When CuPt-ordered Ga2PAs (R3m) (at 1 GPa) is calculated with DFT (r2SCAN) (remark: without LO-TO splitting), the highest Γ-point phonon frequency is 362 1/cm.